Q: What does PET-OMAD-S (machine-learned potential) give for AgAlSiS4 (I-4)?
A: The formation energy per atom is -0.72 eV/atom.

Q: What does rev-vdW-DF2 give for FeBi2 (I4/mcm) (spins up-up-down-down) (remark: doubtful)?
A: The energy relative to the FM-initialized state is 106.4 meV per Fe atom.

Task: estimate the r2SCAN meta-GGA result for SrCa3Ru2Ga2 (Cm).
Answer: a 14.65 angstrom, lattice parameter b 8.468 angstrom, unit-cell parameter c 9.055 angstrom, ρ_calc 3.833 g/cm³, avg. NN distance rNN 2.780 angstrom and conventional unit cell angle β 122.1 deg

Task: estimate the SOGGA result for Lu6Se5 (C2/m).
Answer: electronic DOS in a window of about ±0.4 eV centered on the Fermi energy 0.550 states/eV per atom

Q: What does DFT (PBEsol) give for hexagonal Ga2S3 (P61)?
A: The average electron effective mass is 0.22 m_0.

Task: estimate the r2SCAN meta-GGA result for Sc2GeO5 (C2/c) (-2% uniaxial strain along [010]).
Answer: maximum distance from Sc to its first-shell neighbors 2.203 angstrom and mean transverse normal strain 0.614 %

Q: What does PET-OMat-S (machine-learned potential) give for Mo3MnAl2C2 (P3m1)?
A: The elastic modulus C44 is 111.8 GPa, the νH is 0.271, the longitudinal sound speed in the polycrystalline material is 6.617 km s⁻¹, the S-wave velocity of the polycrystalline material is 3.708 km s⁻¹ and the θD from the mean sound velocity is 525.2 K.

Task: estimate the PET-MAD-S 1.6 (machine-learned potential) result for Ag2CuSbS4 (I-42m).
Answer: volume per atom 22.4 Å³/atom

Task: estimate the DFT (PBEsol) result for Ni2Au3CuSn6 (P-31c) (at 12 GPa).
Answer: electronic DOS in a window of about ±0.4 eV centered on the Fermi energy 0.344 states/eV per atom

Task: estimate the HLE17 result for AgAlSe2O8 (C2/m).
Answer: average electron effective mass 0.62 m_0

Task: estimate the r2SCAN meta-GGA result for KInI3 (R-3).
Answer: θD from the mean sound velocity 100.4 K

Task: estimate the SCAN result for gamma-MoC (P-6m2) (-1% uniaxial strain along [1-100]).
Answer: electronic DOS in a window of about ±0.2 eV centered on the Fermi energy 0.195 states/eV per atom, Fermi velocity averaged over the Fermi surface 5.817 10⁵ m/s, E_strain 1.666 meV per atom and axial stress under uniaxial loading (tensile positive) -5.920 GPa

Task: estimate the MACE-MPA-0 (machine-learned potential) result for BaZrPb2O6 (P4mm).
Answer: formation energy per atom -2.19 eV/atom

Q: What does HSE06 hybrid DFT give for CsCdGaP2 (C2/m)?
A: The calculated smallest valence-to-conduction band gap at the same k-point is 1.147 eV.

Task: estimate the WC result for Ti3Sn (Pm-3m) (+2.4% biaxial strain in the (110) plane).
Answer: calculated energy band gap 0.00 eV

Q: What does r2SCAN meta-GGA give for PtCu6Al (P-6m2)?
A: The ρ_calc is 10.14 g/cm³, the avg. NN distance rNN is 2.568 angstrom, the a is 5.192 angstrom, the unit-cell parameter c is 4.233 angstrom and the mean distance between the aluminum site and the 12 closest atoms is 2.597 angstrom.